Formula & Symmetry & Theory & Remark & Result \\
\hline
potassium rhodium sulfide KRhS₂ & R3̄m & TASK & - & directionally averaged hole effective mass (harmonic mean) 1.609 m₀ \\
Sn3SiO8 & Immm & DFT (PBEsol) & - & directionally averaged hole effective mass (harmonic mean) 1.380 m₀; VRH shear modulus G 90.87 GPa; aggregate Young's modulus Y (VRH) 237.5 GPa; Poisson's ratio (Voigt–Reuss–Hill average) 0.306; longitudinal wave speed cL in a polycrystal 7.127 km/s \\
K2MgZn2Se4 & C2/m & DFT (PBEsol) & doubtful & directionally averaged hole effective mass (harmonic mean) 0.933 m₀ \\
InAl5P3Sb3 & P3m1 & AK13 & - & directionally averaged hole effective mass (harmonic mean) 0.318 m₀ \\
AgAlSiSe₄ & I4̄ & PBEsol+SOC & - & directionally averaged hole effective mass (harmonic mean) 0.847 m₀ \\
potassium yttrium thallium iodide K₂YTlI₆ & R3 & r2SCAN+D3(BJ)-ATM & - & directionally averaged hole effective mass (harmonic mean) 1.458 m₀ \\
Rb2K2BeAs2 & R-3m & DFT (r2SCAN) & - & directionally averaged hole effective mass (harmonic mean) 1.857 m₀ \\
calcium scandium oxide Ca₄Sc₆O₁₃ & I4̄3m & TM & doubtful & directionally averaged hole effective mass (harmonic mean) 5.669 m₀ \\
Mg2CdZn2O5 & Imm2 & HLE16 & doubtful & directionally averaged hole effective mass (harmonic mean) 1.601 m₀ \\
cesium silver oxide CsAgO₂ & C2/c & DFT-LDA & - & directionally averaged hole effective mass (harmonic mean) 2.434 m₀; VRH shear modulus G 11.73 GPa; aggregate Young's modulus Y (VRH) 31.75 GPa; Poisson's ratio (Voigt–Reuss–Hill average) 0.354; longitudinal wave speed cL in a polycrystal 3.205 km/s \\
strontium bismuth niobium oxide Sr₂BiNbO₆ & C2/m & r2SCAN+rVV10 & - & directionally averaged hole effective mass (harmonic mean) 0.453 m₀ \\
lithium iridium oxide Li₄IrO₄ & C2/m & DFT (r2SCAN) & not the ground state; doubtful & directionally averaged hole effective mass (harmonic mean) 2.803 m₀ \\
KRbLaYTe₃S & Pm & DFT-LDA & - & directionally averaged hole effective mass (harmonic mean) 0.386 m₀; formation energy referenced to the P2/m phases of KRbLaYTe₄ and KRbLaYS₄ 11.98 meV per atom \\
HgZn4Te5 & P3m1 & DFT (PBEsol) & - & directionally averaged hole effective mass (harmonic mean) 0.170 m₀; VRH shear modulus G 20.81 GPa; aggregate Young's modulus Y (VRH) 54.50 GPa; C11 75.96 GPa; C12 35.48 GPa \\
LaYTe2F2 & P2/m & DFT (r2SCAN) & - & directionally averaged hole effective mass (harmonic mean) 0.421 m₀; highest Gamma-point phonon wavenumber of the calculated cell 418.2 cm-1 \\
potassium niobium oxide K₃NbO₄ & I4/mmm & TASK & doubtful & directionally averaged hole effective mass (harmonic mean) 0.790 m₀ \\